First-principles data

According to HSE06 hybrid DFT, interstitial Cr in GaAl7N8 [Cm] (an ordered alloy) (remark: a lower state may be missing; a charge may not be stable; this method missed its lab check) has a lowest stable charge state q of -2 e.

According to HSE06 on r2SCAN geometries, an O atom (neighbours Zn at 1.90 Å (which has 4 O), Zn at 1.99 Å (5 O), In at 2.03 Å (4 O); 3.15 Å from the defect) at an O vacancy holding one H (charge +1; as H on metal; the missing O was bonded to 1 In and 2 Zn; nearest metals Zn at 1.8 Å, Zn at 1.9 Å, In at 2.4 Å, In at 3.4 Å and Zn at 3.5 Å) in non-crystalline In-Zn oxide of metal composition In:Zn = 1:1 (remark: such values missed their lab check; a learned potential made the glass) has a ¹⁷O NMR quadrupolar coupling parameter C_Q of -3.60 MHz and an electric-field-gradient (EFG) asymmetry η of 0.75.

According to rev-vdW-DF2, the (CH3)3CNH2* → CH3C(CH2)(CH3)NH2* + H* step on the (111) facet of Rh precovered with 1.3 hfac per nm² (1.57 nm² cell, hfac: hexafluoroacetylacetonate) (remark: this method missed its lab check on clean surfaces' barriers; any barrier to entering the layer is left out) has an energy of the activated complex relative to the reactant in the gas phase of -1.20 eV.

At the RPBE ΔSCF on r2SCAN+rVV10 geometries level, a surface Al atom (bonded to 6 Ni and 2 Al, and to N of the adsorbate; 0.2 Å above the adsorbate-free surface's top heavy atom) beside intact adsorbed EtNH2 on clean (110)-oriented NiAl surface (adsorbed at an areal density of 1.08/nm²) (remark: its lab check passed, but had no case like this; its calibration, in a metal, may not carry over) shows an E_B(Al 2p3/2) (E_F = 0, calibrated to one experimental line) of 72.79 eV.

According to RPBE on r2SCAN geometries, Fe migration by the vacancy mechanism in Ta2C [P-3m1] (on Ta's site, paired with a vacancy of Ta) has a magnetic moment of Fe at the transition state of 1.86 Bohr magnetons.

According to DFT-LDA, monoclinic (P21/c) ZrO2 with S on 1.56% of the anion sites (stress-free, Zr32O63S cell) (remark: not checked against measurements) has a total energy difference with respect to the polar Pca2_1 polymorph of -42.8 meV per formula unit.

According to DD-PBE0 on HSE06 geometries, Ru on Ti's site in rutile TiO2 [P42/mnm] (charge +3, spin 1/2, about Cs symmetry, nucleus: O with 3 Ti at 1.88 to 1.99 Å, 5.45 Å from the atom with the most spin, mean of 4 alike) has an isotropic ¹⁷O hyperfine constant A_iso of -1.79 MHz, an anisotropic ¹⁷O hyperfine coupling constant b (A∥ = a + 2b) of -0.20 MHz, a quadrupolar coupling constant χ of oxygen-17 of 1.49 MHz and a net spin within the atom's Voronoi cell of 0.001 electrons.

According to r2SCAN meta-GGA, an O atom (bonded to 1 Ga and 2 Zn; to 1 In and 3 Zn without the defect; 2.83 Å from the defect) at interstitial H (charge -1; as H on metal; nearest metals Zn at 1.7 Å, Zn at 1.7 Å, Zn at 2.6 Å, Zn at 2.7 Å and Zn at 3.0 Å) in amorphous oxide with a metal composition of In:Ga:Zn = 2:1:3 (remark: not checked against measurements; a learned potential made the glass; usually not the lowest form at this charge; includes a lasting rearrangement of the glass; without the cell's charged background, about 0.2 eV higher per unit of positive charge; with the core hole its sign may differ) has an O 1s binding energy shift without final-state effects, relative to the O average in the defect-free film of -0.33 eV and an O 1s binding energy shift in the initial-state approximation, relative to the same atom without the defect of -0.55 eV.

According to DFT (PBEsol), random substitution of silicon by fluorine in NiSi [No. 62] (Si-site fraction 24%, overall site fraction 12.0/100) (remark: the lattice partly rebuilt itself on relaxing; a cell changed shape, which a film might not allow; not fully relaxed) has a N(E_F) of 0.40 states/(eV atom).

At the HSE06 hybrid DFT level, the B–C complex (B_{Si}–C_{i}) in c-Si (total magnetic moment 0 μB for q = +1 and 1 μB for q = 0) shows a generalised configuration coordinate offset ΔQ between the +1 and 0 charge states of 5.90 amu^½ Å and a largest atomic displacement between the +1 and 0 charge states of 0.71 Å.

At the HSE06 hybrid DFT level, N on O's site near the interface of amorphous HfO2 on amorphous InGa3Zn2O8 (0.1 Å into the amorphous InGa3Zn2O8 from interface 1, at a site bonded to 2 Hf + 1 In) (remark: one site in one model; one charge is only metastable; the glass itself may hold the carrier; includes a wider rearrangement of the stack; not converged with the cell's size; its depth differs with its charge; this method missed its lab check) shows a thermodynamic transition level ε(+1/0) relative to the valence band maximum of amorphous HfO2 of 2.72 eV and an E_CBM(a-HfO2) − ε(+1/0) of 2.83 eV.

According to transition-state theory with Eckart tunneling on ωB97M-V//ωB97X-D3(BJ), the gas-phase insertion NbH3Cp2 + SiF2 → NbH2(SiHF2)Cp2 (remark: this method missed its lab check on rates; overstated, as the saddle lies below the reactants; may be far slower at low pressure) has a log10(k_∞/cm³ molecule⁻¹ s⁻¹) at 100 °C of -15.8, a log10(k_∞/cm³ molecule⁻¹ s⁻¹) at 200 °C of -15.7, a log10(k_∞/cm³ molecule⁻¹ s⁻¹) at 300 °C of -15.5 and a log10(k_∞/cm³ molecule⁻¹ s⁻¹) at 400 °C of -15.4.